titanium-doped tetragonal-phase ZrO2 (P42/nmc), doping level 12.5% of cation sites, polar-phase (111) in-plane lattice, ε∥ = +2%, this phase in its lowest-energy epitaxial orientation, single quasirandom Zr28Ti4O64 supercell by r2SCAN+rVV10 (remark: this method missed its lab check; the polar phase is strongly distorted; the tetragonal cell is distorted, and is tetragonal only on average) → energy referenced to the polar Pca21 film 0.1 meV per formula unit
aluminum-doped ZrO2 in the polar Pca2_1 phase, Al on 12.5% of cation sites with compensating V_O on 3.12% of O sites, polar-phase (111) in-plane lattice, ε∥ = 0%, this phase in its lowest-energy epitaxial orientation, single quasirandom Zr28Al4O62 supercell by HSE06 on r2SCAN+rVV10 geometries (remark: not checked against measurements; the polar phase is strongly distorted; the best-oriented polar phase is strongly distorted) → energy referenced to the polar Pca21 film 0.0 meV per formula unit
tetragonal (P42/nmc) ZrO2 with La on 6.25% of the cation sites and Nb on 6.25% of the cation sites, clamped to the polar phase's (001) plane at 0% biaxial strain, in its own lowest orientation, one quasi-random Zr28La2Nb2O64 cell by PBEsol (remark: the same calculation in r2SCAN+rVV10 missed its lab check) → energy referenced to the polar Pca21 film 8.0 meV per formula unit
La-doped tetragonal (P42/nmc) HfO2 with La on 6.25% of cation sites and compensating vacancies on 1.56% of O sites, polar-phase (111) in-plane lattice, ε∥ = +1%, this phase in its lowest-energy epitaxial orientation, single quasirandom Hf30La2O63 supercell by PBEsol (remark: the same calculation in r2SCAN+rVV10 missed its lab check; the tetragonal cell is distorted, and is tetragonal only on average) → energy referenced to the polar Pca21 film 20.3 meV per formula unit
monoclinic (P21/c) HfO2 with Y on 6.25% of the cation sites and Ta on 6.25% of the cation sites, clamped to the polar phase's (001) plane at 0% biaxial strain, in its own lowest orientation, one quasi-random Hf28Y2Ta2O64 cell by HSE06 on r2SCAN+rVV10 geometries (remark: not checked against measurements) → energy referenced to the polar Pca21 film -51.0 meV per formula unit
polar orthorhombic (Pca21) Hf0.5Zr0.5O2 with Ba on 6.25% of the cation sites and compensating vacancies on 3.12% of the O sites, clamped to the polar phase's (001) plane at +2% biaxial strain, in its own lowest orientation, one quasi-random Hf15Zr15Ba2O62 cell by r2SCAN (remark: not checked against measurements) → energy referenced to the polar Pca21 film -17.5 meV per formula unit
polar o-Hf0.5Zr0.5O2 with 6.25% of the cations replaced by Sn, polar-phase (111) in-plane lattice, ε∥ = 0%, this phase in its lowest-energy epitaxial orientation, single quasirandom Hf15Zr15Sn2O64 supercell by LDA (remark: not checked against measurements) → energy referenced to the polar Pca21 film 0.0 meV per formula unit
Nd-doped m-ZrO2 (P21/c), 6.25 cat% Nd, with 1.56% compensating O vacancies, polar-phase (111) in-plane lattice, ε∥ = +2%, this phase in its lowest-energy epitaxial orientation, single quasirandom Zr30Nd2O63 supercell by HSE06 on r2SCAN+rVV10 geometries (remark: not checked against measurements) → energy referenced to the polar Pca21 film -4.3 meV per formula unit
polar orthorhombic (Pca21) Hf0.5Zr0.5O2 with Sr on 3.12% of the cation sites and compensating vacancies on 1.56% of the O sites, clamped to the polar phase's (111) plane at +1% biaxial strain, in its own lowest orientation, one quasi-random Zr16Hf15SrO63 cell by HSE06 on r2SCAN+rVV10 geometries (remark: not checked against measurements) → energy referenced to the polar Pca21 film 0.0 meV per formula unit
antipolar orthorhombic Pbca HfO2 with an yttrium cation fraction of 12.5% and a compensating oxygen-vacancy concentration of 3.12% of O sites, polar-phase (111) in-plane lattice, ε∥ = 0%, this phase in its lowest-energy epitaxial orientation, single quasirandom Hf28Y4O62 supercell by PBEsol (remark: not checked against measurements) → energy referenced to the polar Pca21 film -4.0 meV per formula unit
Er-doped tetragonal (P42/nmc) Hf0.5Zr0.5O2 with Er on 6.25% of cation sites and compensating vacancies on 1.56% of O sites, polar-phase (111) in-plane lattice, ε∥ = +2%, this phase in its lowest-energy epitaxial orientation, single quasirandom Hf15Zr15Er2O63 supercell by HSE06 on r2SCAN+rVV10 geometries (remark: the same calculation in r2SCAN+rVV10 missed its lab check; the tetragonal cell is distorted, and is tetragonal only on average) → energy referenced to the polar Pca21 film 11.5 meV per formula unit
polar o-ZrO2 with 6.25% of the cations replaced by Sn, polar-phase (001) in-plane lattice, ε∥ = 0%, this phase in its lowest-energy epitaxial orientation, single quasirandom Zr30Sn2O64 supercell by HSE06 on r2SCAN+rVV10 geometries (remark: not checked against measurements) → energy referenced to the polar Pca21 film 0.0 meV per formula unit
antipolar orthorhombic (Pbca) Hf0.5Zr0.5O2 with Be on 3.12% of the cation sites and compensating vacancies on 1.56% of the O sites, clamped to the polar phase's (001) plane at 0% biaxial strain, in its own lowest orientation, one quasi-random Zr16Hf15BeO63 cell by r2SCAN+rVV10 (remark: not checked against measurements) → energy referenced to the polar Pca21 film -5.5 meV per formula unit
calcium-doped Hf0.5Zr0.5O2 in the polar Pca2_1 phase, Ca on 6.25% of cation sites with compensating V_O on 3.12% of O sites, polar-phase (001) in-plane lattice, ε∥ = 0%, this phase in its lowest-energy epitaxial orientation, single quasirandom Hf15Zr15Ca2O62 supercell by HSE06 on r2SCAN+rVV10 geometries (remark: not checked against measurements) → energy referenced to the polar Pca21 film 0.0 meV per formula unit
antipolar orthorhombic (Pbca) Hf0.5Zr0.5O2 with Ti on 12.5% of the cation sites, clamped to the polar phase's (111) plane at -2% biaxial strain, in its own lowest orientation, one quasi-random Hf14Zr14Ti4O64 cell by PBEsol (remark: not checked against measurements) → energy referenced to the polar Pca21 film -16.3 meV per formula unit
Ba-doped tetragonal (P42/nmc) Hf0.5Zr0.5O2 with Ba on 3.12% of cation sites and compensating vacancies on 1.56% of O sites, polar-phase (001) in-plane lattice, ε∥ = 0%, this phase in its lowest-energy epitaxial orientation, single quasirandom Zr16Hf15BaO63 supercell by HSE06 on r2SCAN+rVV10 geometries (remark: the same calculation in r2SCAN+rVV10 missed its lab check; the tetragonal cell is distorted, and is tetragonal only on average) → energy referenced to the polar Pca21 film 55.0 meV per formula unit
gadolinium-doped HfO2 in the polar Pca2_1 phase, Gd on 12.5% of cation sites with compensating V_O on 3.12% of O sites, polar-phase (111) in-plane lattice, ε∥ = +2%, this phase in its lowest-energy epitaxial orientation, single quasirandom Hf28Gd4O62 supercell by HSE06 on r2SCAN+rVV10 geometries (remark: not checked against measurements) → energy referenced to the polar Pca21 film 0.0 meV per formula unit
antipolar orthorhombic (Pbca) ZrO2 with Zn on 3.12% of the cation sites and compensating vacancies on 1.56% of the O sites, clamped to the polar phase's (001) plane at -2% biaxial strain, in its own lowest orientation, one quasi-random Zr31ZnO63 cell by PBEsol (remark: not checked against measurements) → energy referenced to the polar Pca21 film -35.3 meV per formula unit
polar o-Hf0.5Zr0.5O2 co-doped on the cation sublattice with Al (6.25%) and Ta (6.25%), polar-phase (001) in-plane lattice, ε∥ = 0%, this phase in its lowest-energy epitaxial orientation, single quasirandom Hf14Zr14Al2Ta2O64 supercell by r2SCAN (remark: not checked against measurements) → energy referenced to the polar Pca21 film 0.0 meV per formula unit
yttrium-doped HfO2 in the polar Pca2_1 phase, Y on 6.25% of cation sites with compensating V_O on 1.56% of O sites, polar-phase (001) in-plane lattice, ε∥ = +3%, this phase in its lowest-energy epitaxial orientation, single quasirandom Hf30Y2O63 supercell by LDA (remark: not checked against measurements) → energy referenced to the polar Pca21 film -25.1 meV per formula unit
polar o-HfO2 with 6.25% of the cations replaced by Sn, polar-phase (111) in-plane lattice, ε∥ = +2%, this phase in its lowest-energy epitaxial orientation, single quasirandom Hf30Sn2O64 supercell by LDA (remark: not checked against measurements) → energy referenced to the polar Pca21 film 0.0 meV per formula unit
P21/c monoclinic phase of HfO2 with Ti dopants occupying 6.25% of cation sites, polar-phase (001) in-plane lattice, ε∥ = +1%, this phase in its lowest-energy epitaxial orientation, single quasirandom Hf30Ti2O64 supercell by r2SCAN+rVV10 (remark: not checked against measurements) → energy referenced to the polar Pca21 film -43.2 meV per formula unit
tetragonal HfO2:Al,Nb (P42/nmc, 6.25% Al and 6.25% Nb relative to all cations), polar-phase (001) in-plane lattice, ε∥ = 0%, this phase in its lowest-energy epitaxial orientation, single quasirandom Hf28Al2Nb2O64 supercell by HSE06 on r2SCAN+rVV10 geometries (remark: the same calculation in r2SCAN+rVV10 missed its lab check; the tetragonal cell is distorted, and is tetragonal only on average) → energy referenced to the polar Pca21 film 22.7 meV per formula unit
antipolar orthorhombic Pbca Hf0.5Zr0.5O2 with a lutetium cation fraction of 6.25% and a compensating oxygen-vacancy concentration of 1.56% of O sites, polar-phase (111) in-plane lattice, ε∥ = +2%, this phase in its lowest-energy epitaxial orientation, single quasirandom Hf15Zr15Lu2O63 supercell by r2SCAN+rVV10 (remark: not checked against measurements) → energy referenced to the polar Pca21 film -8.7 meV per formula unit
beryllium-doped ZrO2 in the polar Pca2_1 phase, Be on 3.12% of cation sites with compensating V_O on 1.56% of O sites, polar-phase (111) in-plane lattice, ε∥ = +2%, this phase in its lowest-energy epitaxial orientation, single quasirandom Zr31BeO63 supercell by r2SCAN (remark: not checked against measurements) → energy referenced to the polar Pca21 film 0.0 meV per formula unit
antipolar orthorhombic Pbca HfO2 with an indium cation fraction of 6.25% and a compensating oxygen-vacancy concentration of 1.56% of O sites, polar-phase (111) in-plane lattice, ε∥ = 0%, this phase in its lowest-energy epitaxial orientation, single quasirandom Hf30In2O63 supercell by HSE06 on r2SCAN+rVV10 geometries (remark: not checked against measurements) → energy referenced to the polar Pca21 film -7.9 meV per formula unit
polar orthorhombic (Pca21) HfO2 with N on 3.12% of the anion sites and compensating vacancies on 1.56% of the O sites, clamped to the polar phase's (111) plane at 0% biaxial strain, in its own lowest orientation, Hf32O61N2 cell by r2SCAN+rVV10 (remark: not checked against measurements) → energy referenced to the polar Pca21 film 0.0 meV per formula unit
lanthanum-doped ZrO2 in the polar Pca2_1 phase, La on 6.25% of cation sites with compensating V_O on 1.56% of O sites, polar-phase (001) in-plane lattice, ε∥ = -1%, this phase in its lowest-energy epitaxial orientation, single quasirandom Zr30La2O63 supercell by r2SCAN (remark: not checked against measurements) → energy referenced to the polar Pca21 film 0.0 meV per formula unit
Ba-doped tetragonal (P42/nmc) HfO2 with Ba on 6.25% of cation sites and compensating vacancies on 3.12% of O sites, polar-phase (111) in-plane lattice, ε∥ = +2%, this phase in its lowest-energy epitaxial orientation, single quasirandom Hf30Ba2O62 supercell by LDA (remark: the same calculation in r2SCAN+rVV10 missed its lab check; the tetragonal cell is distorted, and is tetragonal only on average) → energy referenced to the polar Pca21 film 8.3 meV per formula unit
tetragonal (P42/nmc) HfO2 with Gd on 6.25% of the cation sites and compensating vacancies on 1.56% of the O sites, clamped to the polar phase's (111) plane at 0% biaxial strain, in its own lowest orientation, one quasi-random Hf30Gd2O63 cell by PBEsol (remark: the same calculation in r2SCAN+rVV10 missed its lab check; the tetragonal cell is distorted, and is tetragonal only on average) → energy referenced to the polar Pca21 film 34.3 meV per formula unit
polar orthorhombic (Pca21) Hf0.5Zr0.5O2, polar-phase (011) in-plane lattice, ε∥ = -2%, this phase in its lowest-energy epitaxial orientation, single quasirandom Hf16Zr16O64 supercell by PBEsol (remark: not checked against measurements) → energy referenced to the polar Pca21 film 0.0 meV per formula unit
antipolar orthorhombic (Pbca) ZrO2 with Ba on 6.25% of the cation sites and compensating vacancies on 3.12% of the O sites, clamped to the polar phase's (001) plane at -2% biaxial strain, in its own lowest orientation, one quasi-random Zr30Ba2O62 cell by LDA (remark: not checked against measurements) → energy referenced to the polar Pca21 film -48.6 meV per formula unit